At the r2SCAN+rVV10//rev-vdW-DF2 level, solid Fe(C8H7)(C5H5) (C8H7 has SMILES CC#Cc1ccc[cH-]1) (crystalline molecular solid, P-1 symmetry, primitive-cell Z = 4) (remark: the same calculation in rev-vdW-DF2 missed its lab check on differences between like compounds; melting and decomposition are ignored) shows a log10 of the vapor pressure in Pa (25 °C) of -1.5, a log10 of the vapor pressure in Pa (75 °C) of 1.0, a log10 of the vapor pressure in Pa (125 °C) of 2.9 and a sublimation temperature at a vapor pressure of 1 Torr of 376 K.
At the r2SCAN+rVV10//rev-vdW-DF2 level, solid C15H30N3O6Sb (SMILES CCN(CC)C(=O)[O][Sb]([O]C(=O)N(CC)CC)[O]C(=O)N(CC)CC) (crystalline molecular solid, R-3 symmetry, primitive-cell Z = 2) (remark: the same calculation in rev-vdW-DF2 missed its lab check on differences between like compounds; melting and decomposition are ignored) shows a log10 of the vapor pressure in Pa (25 °C) of -10.9, a log10 of the vapor pressure in Pa (150 °C) of -1.2, a log10 of the vapor pressure in Pa (200 °C) of 1.2, a log10 of the vapor pressure in Pa (250 °C) of 3.2 and a sublimation temperature at a vapor pressure of 1 Torr of 495 K.
According to PBE0-D4//rev-vdW-DF2, solid Re(C8H7)(CO)3 (C8H7 has SMILES C1=Cc2ccc[c-]2C1) (crystalline molecular solid, P-1 symmetry, primitive-cell Z = 2) (remark: the same calculation in rev-vdW-DF2 missed its lab check on differences between like compounds; melting and decomposition are ignored; this method overstates metal-organics' vapor pressures, on average over tenfold; a very soft mode may overstate the entropy and pressure) has a log10 of the vapor pressure in Pa (25 °C) of 0.2, a log10 of the vapor pressure in Pa (75 °C) of 2.6, a log10 of the vapor pressure in Pa (125 °C) of 4.3 and a sublimation temperature at a vapor pressure of 1 Torr of 338 K.
At the r2SCAN-D4//rev-vdW-DF2 level, solid Fe(C5H4Br)2 (C5H4Br has SMILES Brc1ccc[cH-]1) (molecular lattice, space group P21, primitive-cell Z = 2) (remark: the same calculation in rev-vdW-DF2 missed its lab check on differences between like compounds; melting and decomposition are ignored; this method overstates metal-organics' vapor pressures, on average over tenfold) shows a log10 of the vapor pressure in Pa (25 °C) of 1.2, a log10 of the vapor pressure in Pa (50 °C) of 2.4, a log10 of the vapor pressure in Pa (100 °C) of 4.2, a log10 of the vapor pressure in Pa (150 °C) of 5.5 and a sublimation temperature at a vapor pressure of 1 Torr of 317 K.
According to rev-vdW-DF2, solid Cu(C10H12NO)2 (C10H12NO has SMILES CC(C)N=c1cccccc1[O-]) (molecular lattice, space group P41212, primitive-cell Z = 4) (remark: this method missed its lab check on differences between like compounds; melting and decomposition are ignored; this method overstates metal-organics' vapor pressures, on average over tenfold; this functional's sublimation energies depend on the pseudopotentials) has a log10 of the vapor pressure in Pa (25 °C) of -7.7, a log10 of the vapor pressure in Pa (150 °C) of -0.1, a log10 of the vapor pressure in Pa (200 °C) of 1.8, a log10 of the vapor pressure in Pa (250 °C) of 3.3 and a sublimation temperature at a vapor pressure of 1 Torr of 483 K.